First-principles data

## orthorhombic intermetallic NbWMo(010) surface in Fmm2, no. 42, 6.8 Å film
GGA-PBEsol results
surface energy per unit area: 3.17 J/m²

## TaV in P21/m, (100) surface, 5.5 Å film
GGA-PBE results
surface energy per unit area: 2.56 J/m²

## monoclinic Sc2In2AlN5 (scandium indium aluminum nitride) in C2/m, no. 12, (100)-oriented surface, 9.1 Å film
r²SCAN results
surface energy per unit area: 2.75 J/m²

## WZ AlAs(10-10) surface, 13.9 Å film
revPBE results
remark: doubtful: it includes the strain energy of another functional's geometry
surface energy per unit area: 0.58 J/m²

## monoclinic SrLaI4 (strontium lanthanum iodide) in C2/c, no. 15, (001)-oriented surface, 12.4 Å film
GGA-PBE results
surface energy per unit area: 0.25 J/m²

## cubic BP(110) surface, 9.6 Å film
PBE+D3(BJ) results
remark: doubtful: it includes the strain energy of another functional's geometry
surface energy per unit area: 2.45 J/m²

## Ni3Al4 in C2/m, (001) surface, 13.7 Å film
GGA-PBE results
surface energy per unit area: 1.40 J/m²

## orthorhombic GeSiO4(010) surface in P2_12_12, no. 18, 9.4 Å film
GGA-PBE results
surface energy per unit area: 0.97 J/m²

## tetragonal YTiGe (yttrium titanium germanide) in P4/nmm, no. 129, (100)-oriented surface, 4.0 Å film
revPBE results
remark: doubtful: it includes the strain energy of another functional's geometry
surface energy per unit area: 1.49 J/m²

## rhombohedral intermetallic AlCu(11-20) surface in R-3m, no. 166, 8.3 Å film
PET-OMAD-S (machine-learned potential) results
surface energy per unit area: 1.39 J/m²

## rhombohedral Ga5P3As2(11-20) surface in R3m, no. 160, 5.9 Å film
r2SCAN+D4 results
remark: doubtful: it includes the strain energy of another functional's geometry
surface energy per unit area: 0.99 J/m²

## NiAl2 in P-3m1, (11-20) surface, 4.2 Å film
GGA-PBE results
remark: doubtful: it includes the strain energy of another functional's geometry
surface energy per unit area: 1.40 J/m²

## rhombohedral Li2HCl(11-20) surface in R-3m, no. 166, 5.0 Å film
GGA-PBEsol results
surface energy per unit area: 0.42 J/m²

## monoclinic MnFeB8 (manganese iron boride) in P2/m, no. 10, (110)-oriented surface, 5.0 Å film
MACE-MPA-0 (machine-learned potential) results
surface energy per unit area: 1.86 J/m²

## body-centered tetragonal In(001) surface, 9.1 Å film
PW91 results
remark: doubtful: it includes the strain energy of another functional's geometry
surface energy per unit area: 0.37 J/m²
measured: In (I4/mmm): mean surface energy 0.674 J/m² (high temperature, near melting point)

## monoclinic IrCoSi2 (iridium cobalt silicide) in P2_1, no. 4, (001)-oriented surface, 9.2 Å film
PET-OMat-S (machine-learned potential) results
surface energy per unit area: 1.43 J/m²

## alpha-quartz SiO2 in P3121, (0001) surface, 5.5 Å film
DFT-LDA results
remark: doubtful: it includes the strain energy of another functional's geometry
surface energy per unit area: 2.49 J/m²
measured: SiO2 (quartz, P3121): mean surface energy 0.78 J/m² (powder)

## TaCrC2 in P-6m2, (11-20) surface, 3.6 Å film
PET-OMAD-S (machine-learned potential) results
surface energy per unit area: 2.18 J/m²

## tetragonal BiCuOTe(100) surface in P4/nmm, no. 129, 4.1 Å film
MACE-MPA-0 (machine-learned potential) results
surface energy per unit area: 0.21 J/m²

## rhombohedral In2Al3Sb5 (indium aluminum antimonide) in R3m, no. 160, (11-20)-oriented surface, 6.7 Å film
GGA-PBEsol results
surface energy per unit area: 0.55 J/m²

## monoclinic Ge2STe(010) surface in Cm, no. 8, 13.9 Å film
PET-MAD-S 1.6 (machine-learned potential) results
surface energy per unit area: 0.33 J/m²

## tetragonal intermetallic PdAuCu2Sn2(100) surface in I4mm, no. 107, 4.0 Å film
GGA-PBE results
surface energy per unit area: 0.84 J/m²

## TiVGeSi3 in C2, (100) surface, 6.3 Å film
PET-OMAD-S (machine-learned potential) results
surface energy per unit area: 1.98 J/m²

## cubic InN (indium nitride) in F-43m, no. 216, (110)-oriented surface, 7.1 Å film
CHGNet 0.3.0 (machine-learned potential) results
surface energy per unit area: 0.72 J/m²

## rhombohedral Sr2N (strontium nitride) in R-3m, no. 166, (11-20)-oriented surface, 7.6 Å film
DFT-LDA results
remark: doubtful: it includes the strain energy of another functional's geometry
surface energy per unit area: 0.85 J/m²

## orthorhombic ZrTi2N3 (zirconium titanium nitride) in Immm, no. 71, (010)-oriented surface, 6.6 Å film
PET-OMAD-S (machine-learned potential) results
surface energy per unit area: 1.33 J/m²

## orthorhombic IrPtGe2 (iridium platinum germanide) in Pmn2_1, no. 31, (100)-oriented surface, 5.5 Å film
r²SCAN results
surface energy per unit area: 1.61 J/m²

## face-centered cubic Au(001) surface, 10.4 Å film
GGA-PBEsol results
surface energy per unit area: 1.18 J/m²
measured: Au (fcc, Fm-3m): mean surface energy 1.4 J/m² (solid surface tension)

## rhombohedral GaCuPCl(11-20) surface in R3m, no. 160, 7.7 Å film
r²SCAN results
remark: doubtful: it includes the strain energy of another functional's geometry
surface energy per unit area: 0.53 J/m²

## tetragonal Na3Cu2F5 (sodium copper fluoride) in I4/mmm, no. 139, (110)-oriented surface, 9.5 Å film
GGA-PBEsol results
surface energy per unit area: 0.06 J/m²

## rhombohedral BAlP2(11-20) surface in R3m, no. 160, 8.8 Å film
PBE+D3 results
remark: doubtful: it includes the strain energy of another functional's geometry
surface energy per unit area: 0.88 J/m²

## PtNiSi in F-43m, (110) surface, 7.8 Å film
SevenNet-l3i5 (machine-learned potential) results
surface energy per unit area: 1.30 J/m²